Calculated properties

low quartz (silica), nearest-neighbor Ge$_{Si}$–B$_{Si}$ pair, net spin 1 μB at charge -2 and 0 μB at charge -3, in a metastable form at charge -2 by DFT-r2SCAN (remark: it has rearranged away from the named sites; one charge is never the lowest (negative U); the pair isn't bound at some charges; an unsure charge correction; such energies were too low in their lab check) -> vertical emission energy if radiative (electron capture at charge -2) 0.85 eV, vertical photoionization energy (electron release from charge -3) 3.51 eV, vertical emission energy if radiative (hole capture at charge -3) 3.10 eV, vertical photoionization energy (hole release from charge -2) 5.76 eV
O-site N near the a-Al$_{2}$O$_{3}$/a-InGa$_{3}$Zn$_{2}$O$_{8}$ interface, 1.1 Å into the amorphous InGa3Zn2O8 from interface 1, at a site bonded to 2 Ga + 1 In by HISS (remark: one site in one model; a metastable level in HSE06; the glass itself may hold the carrier; includes a wider rearrangement of the stack; not converged with the cell's size; the same calculation in HSE06 missed its lab check) -> transition level above valence band of amorphous InGa3Zn2O8 (+2/+1) 3.10 eV
aqueous [VO$_{2}$F$_{3}$]²⁻/[VOF$_{3}$(OH)]²⁻ couple with H⁺ uptake by ωB97M-V/C-PCM//B3LYP-D4 with no outer waters (remark: the same calculation in ωB97M-V/SMD missed its lab check) -> standard reduction potential vs SHE 0.92 V
short-circuited TiN(111)/HfO$_{2}$(001)/TiN(111) capacitor with a polar Pca2_1 film and Ti-terminated electrodes, 8 cation planes thick, rock-salt TiN strained to fit the film, abrupt single-domain model, polarization counted from cubic fluorite, with 1/2 F added for each outermost cation at its top interface, polarized away from the top interface by RPBE on r2SCAN+rVV10 geometries (remark: not checked against measurements; includes any change in the interface's reconstruction) -> energy change from the stoichiometric interface (relative to F2 at 0 K, uncorrected) -3.92 eV per F added
a-In-Ga-Zn-O (In:Ga:Zn = 1:4:1) containing an H_i defect, 174-atom sample no. 8 by DD-PBE0 + transition-state theory with r2SCAN prefactors (remark: a learned potential made the glass; the activation energy is too high, to judge by measurements) -> log10 of the diffusivity's Arrhenius prefactor in cm²/s (charge +1, 100 to 400 °C) -0.3
borosilicate glass with an atomic ratio B:Si = 4:15 (modeled as Si$_{30}$B$_{8}$O$_{72}$), one H2O molecule by transition-state theory on rev-vdW-DF2 on r2SCAN+rVV10 geometries (remark: not checked against measurements; the glass is a bond-switching model; may hold only below about 10^5 Pa; uncertain by an order of magnitude or more; a real film may be far more permeable; in some cells what the saddle joins is unconfirmed, or the barrier is only a lower bound for its path, or a lower path may be missing) -> log10 of the permeability in mol/(m s Pa) (dilute gas, 25 °C, median over 5 cells) -21.7
β-Ga2O3 in C2/m, S on O's site next to a vacancy of O, on the O site with 3 Ga neighbours at a mean 1.91 Å and the O site with 4 Ga neighbours at a mean 2.01 Å, net spin 1 μB at charge +3 and 0 μB at charge +2 by HISS (remark: one charge is never the lowest (negative U); the same atoms are lower as another defect; the pair isn't bound at some charges; such values missed their lab check) -> relaxation energy (charge +3, from the geometry of charge +2) 1.15 eV, Huang Rhys factor (charge +3, from the geometry of charge +2) 31, effective phonon energy (charge +3, along the +3/+2 configuration coordinate) 31 meV, relaxation energy (charge +2, from the geometry of charge +3) 1.53 eV, Huang Rhys factor (charge +2, from the geometry of charge +3) 36, effective phonon energy (charge +2, along the +3/+2 configuration coordinate) 38 meV
In-Zn-O in the amorphous phase (In:Zn at. ratio 5:1), In atom (bonded to 5 O at 2.10 to 2.21 Å), defect-free, quenched sample 6 by DFT-r2SCAN (remark: such values missed their lab check, which had only other elements; a learned potential made the glass) -> quadrupole coupling C_Q of ¹¹⁵In 132 MHz, field-gradient asymmetry η 0.68
CuAl$_{2}$ (copper dialuminide) in I4/mcm, randomly distributed substitutional Sn on Al sites, 6.2 per 100 lattice sites, or 9% of the Al sites, atoms at rest, averaged over directions by LDA + Kubo-Greenwood on PBEsol geometries (remark: may be somewhat high, as the method gives the perfect crystal a resistivity too) -> residual resistivity 3.5 μΩ cm, residual resistivity per defect concentration 0.57 μΩ cm per % of sites
m-zirconium dioxide, Mn$_{Zr}$ center, net spin 4 μB at charge -1 and 5 μB at charge -2 by HISS (remark: such values missed their lab check) -> vertical emission energy if radiative (electron capture at charge -1) 1.25 eV, vertical photoionization energy (electron release from charge -2) 4.63 eV
surface reaction TiI4(a) → TiI3(a) + I(a) on the Al termination of Al3Ti(110) in the presence of 17.1 preadsorbed Al atoms per nm², 1.4 nm² cell by r2SCAN+rVV10//rev-vdW-DF2 (remark: the same calculation in rev-vdW-DF2 missed its lab check on clean surfaces' barriers; the saddle has no imaginary mode on a rigid slab) -> energy of the transition state relative to the gas-phase reactant -1.83 eV, energy of the transition state less that on the clean surface, both relative to the gas 0.80 eV
corundum (aluminum oxide), nearest-neighbor Si$_{Al}$–C$_{O}$ pair, charge +2, spin 1/2, about C1 symmetry, nucleus: C with 1 O at 1.53 Å, 1 Si at 1.87 Å and 2 Al at 2.07 to 2.09 Å, part of the defect and with the most spin by r2SCAN on HSE06 geometries -> net spin on the atom (in its Voronoi cell) 0.685 electrons
transition state for Cl diffusion into Ti(0001), 1.9 Cl atoms/nm², between its most stable site up to 2.15 Å deep and that 2.15 to 4.3 Å deep by rev-vdW-DF2 (remark: magnetic, but relaxed without spin; a whole plane shifted sideways, so it may depend on the slab's size) -> largest displacement of a host atom 0.95 Å, strain energy of the host lattice 2.22 eV
a 2-atom Cu cluster on bare Si(100), with buckled dimers (p(2×2)), lowest form found, unreacted with the surface by HSE06+D3(BJ)//r2SCAN+rVV10 (remark: the same calculation in r2SCAN+rVV10 missed its lab check; may include a change of the surface itself) -> binding energy per atom against free atoms (positive if bound) 3.04 eV
single W adatom on Al(111) with Ge in a quarter of its top layer by r2SCAN+rVV10 (remark: the adatom is metastable, as it's lower once it enters or rearranges the surface; functionals disagree on its spin; the added element's arrangement is assumed) -> energy change on exchange with a surface atom -3.793 eV
nitrided SiO2 on the polar faces of 4H-SiC, Si atom (bonded to 2 N at 1.78 to 1.82 Å and 2 C at 1.92 to 1.95 Å; 2.5 Å from the defect's centre; 1.3 Å into the 4H-SiC from the interface at the C face (000-1) of 4H-SiC) at an O vacancy (charge 0; 0.6 Å into the amorphous SiO2 from the interface at the C face (000-1) of 4H-SiC) in a stack by DFT-HSE06 (remark: one small model of the interface; a lower structure may be missing) -> intrinsic-atomic-orbital (IAO) charge of Si (ground state) 1.25 e
(111)-oriented polar orthorhombic Hf$_{0.5}$Zr$_{0.5}$O$_{2}$ (space group Pca2_1) between short-circuited (0001)-oriented ruthenium electrodes, 6 cation planes thick, ordered alloy, hcp Ru strained to fit the film, abrupt single-domain model, polarization counted from cubic fluorite, with V in place of all the outermost cations and 1/2 O added for each outermost cation at its top interface, at the top electrode by PBEsol with a finer k-mesh on r2SCAN+rVV10 geometries (remark: the same calculation in r2SCAN+rVV10 missed its lab check; sensitive to spin; includes any change in the interface's bonding) -> change in the electron barrier on polarization switching (pointing away from the electrode minus toward it) -0.55 eV
reaction ZrBr* → Zr* + Br* on Al-terminated D023-ZrAl$_{3}$(110) by rev-vdW-DF2 (remark: this method puts whole depositions too far uphill) -> reaction energy (each species adsorbed separately) 0.72 eV
surface dissociation step Hf(NH$_{2}$)F* + * → Hf(NH)F* + H* on Hf/N-terminated HfN(100) by optB88-vdW//rev-vdW-DF2 (remark: the same calculation in rev-vdW-DF2 missed its lab check; the barrier may be too low, as DFT didn't follow the whole path) -> activation barrier from the adsorbed reactant 0.88 eV
In-Zn-O in the amorphous phase (In:Zn at. ratio 1:5), O atom (neighbours Zn at 1.94 Å (which has 4 O), Zn at 2.04 Å (4 O), Zn at 2.05 Å (5 O), In at 2.06 Å (5 O)), defect-free, quenched sample 4, 1 eV broadening, energy scale calibrated to ZnO's measured peak by r2SCAN with half a core hole (remark: not checked against measurements; a learned potential made the glass) -> peak cross-section of the O K-edge absorption (1st of 4 peaks) 0.60 Mb, peak cross-section of the O K-edge absorption (2nd of 4 peaks) 1.11 Mb, peak cross-section of the O K-edge absorption (3rd of 4 peaks) 0.94 Mb, peak cross-section of the O K-edge absorption (4th of 4 peaks) 0.87 Mb
Al(CH$_{3}$)$_{2}$Cl/CoAl(110) adsorption system (Al/Co-terminated, 3.3 PF$_{3}$/nm² preadsorbed), 0.91 nm² cell by r2SCAN+rVV10//rev-vdW-DF2 (remark: the same calculation in rev-vdW-DF2 missed its lab check on clean surfaces; an adsorbate has partly split; an adsorbed state may be short-lived; it may split as it lands; the slab's lower magnetic state isn't used) -> change in adsorption energy from the clean surface (positive if weaker) 0.06 eV
bare GaN(10-10), ordered monolayer of the carboxylic acid C7H5F9O2 (R-COOH → RCOO* + H*, R = 1H,1H,2H,2H-perfluorohexyl, H* on a surface anion) by BEEF-vdW on rev-vdW-DF2 geometries (remark: not checked against measurements; a small difference, which magnifies errors) -> reaction energy per added molecule (on going from 2.03 to 2.43 per nm², negative if favourable) -3.4 eV, reaction energy per added molecule (on going from 2.43 to 3.04 per nm², negative if favourable) -4.2 eV
near-interface Si dangling bond with three Si back-bonds at HfO$_{2}$/Si(001), 0.6 Å into the Si from interface 1, the upper (001) face of Si against HfO2, total charge 0, reaction: Si-F + H2O → Si-OH + HF by DFT-r2SCAN (remark: one path at one site in one model; the bonds that change differ from those named; an end point may not be fully relaxed; the path dips below its end; only H's modes are counted, with one too many at the saddle; not checked against measurements) -> zero-point correction to the forward barrier (with hydrogen) -0.011 eV, zero-point correction to the forward barrier (with deuterium) -0.008 eV, zero-point correction to the reverse barrier (with hydrogen) 0.059 eV, zero-point correction to the reverse barrier (with deuterium) 0.042 eV, zero-point correction to the reaction energy (with hydrogen) -0.070 eV, zero-point correction to the reaction energy (with deuterium) -0.050 eV
polar orthorhombic (Pca21) Hf0.5Zr0.5O2 with Be on 3.12% of the cation sites and compensating vacancies on 1.56% of the O sites, (001) film at 0% biaxial strain, one quasi-random Zr16Hf15BeO63 cell, lowest unconstrained path found for polarization reversal in 32 formula units by HSE06 on r2SCAN+rVV10 geometries -> theoretical band gap (at the transition state) 5.55 eV
diffusion of the pair of substitutional S and a vacancy on Ni sites along the coincidence interface of NiAl(110) with Ta-terminated WC-type TaN(0001), matched at 13:20 surface cells, rotated by 16.1°, TaN strained by 1.5% and -0.6% by DFT-r2SCAN (remark: this method missed its lab check; an idealized interface; a path might leave an antisite behind; a lower path may exist) -> migration barrier (along [001]) 4.06 eV, migration barrier (along [1-10]) 4.06 eV, migration barrier in the easiest direction minus the bulk's 1.18 eV, migration barrier in the easiest direction minus the bulk's, plus the segregation energy -1.43 eV
an extra Ar atom in amorphous Ta2N, in one cell, at the highest saddle of the easiest endless path, with nearby atoms Ta 2.38, Ta 2.41, Ta 2.42, N 2.52, Ta 2.56, N 2.58, N 2.73 Å away by DFT-r2SCAN (remark: a learned potential made the glass) -> Bader charge of Ar -0.28 e, rough partial volume of Ar 22.7 Å³, largest displacement of a host atom (one of N) 1.00 Å
surface reaction HCHO* → HCO* + H* over Ru(0001) at a chd coverage of 1.9 per nm², 1.59 nm² cell, chd: 1,3-cyclohexadiene by RPBE//rev-vdW-DF2 -> activation barrier from the adsorbed reactant 0.05 eV
a-InGaZnO (In:Ga:Zn = 1:3:6), O atom (bonded to 2 Ga and 1 Zn; 3.08 Å from the defect) (the higher in coupling of 2 such) at an O vacancy (charge +2; the missing O was bonded to 1 Ga and 3 Zn; nearest metals Ga at 2.0 Å, Zn at 2.1 Å, Zn at 2.7 Å, Zn at 2.8 Å and Ga at 3.4 Å) by HSE06 on r2SCAN geometries (remark: such values missed their lab check; a learned potential made the glass) -> quadrupole coupling C_Q of ¹⁷O 5.82 MHz
polar orthorhombic (Pca21) ZrO2 with Ga on 6.25% of the cation sites and compensating vacancies on 1.56% of the O sites, (001) film at 0% biaxial strain, one quasi-random Zr30Ga2O63 cell, uniform polarization reversal with oxygen crossing the cation planes, through Pbcm by DFT (LDA) (remark: the same calculation in r2SCAN+rVV10 missed its lab check; real films switch at far lower fields) -> intrinsic coercive field from the path's steepest slope (forward) 15.7 MV/cm, intrinsic coercive field from the path's steepest slope (backward) 13.5 MV/cm
zinc-blende indium phosphide in F-43m, Au$_{i}$ center, charge +1, no free-carrier scattering by HSE06 (partly with r2SCAN force constants) + T-matrix and Boltzmann transport (remark: the same calculation in r2SCAN missed its lab check on dopants that give free carriers; the defect's scattering is probably a little low; rough, as it's largely extrapolated to long waves; rough, as an atom is too loosely held to be harmonic) -> lattice thermal conductivity at 300 K (1e21 defects/cm³) 5.96 W/(m K)
zinc-blende GaP in F-43m, interstitial C, charge +1, 1 unpaired electron, no free-carrier scattering, 1e20 defects/cm³ by HSE06 (partly with r2SCAN force constants) + T-matrix and Boltzmann transport (remark: the same calculation in r2SCAN missed its lab check on dopants that give free carriers; the defect's scattering is probably a little low; leaves out scattering by the defect's spin or reorientation; from a small supercell, whose images affect the defect strongly) -> lattice thermal conductivity at 300 K (with only the defect's force-constant change, as if it had no mass) 38.3 W/(m K)
first transition state in the aqueous cleavage of the Si-N bond of Si(CH3)(NH2)2-NHSiH3 (a cluster model of SiCN) by two HF, 3 further explicit waters, etchant at 1 mol/L, its parts already together, associative path; at this point: Si-F forms by ωB97M-V/SMD//B3LYP-D4 -> Si-N Wiberg bond order (bond to the leaving group) 0.82, intrinsic atomic orbital charge on the central Si 1.68 e, intrinsic atomic orbital charge on the leaving N -1.18 e, Si-F Wiberg bond order (forming bond) 0.14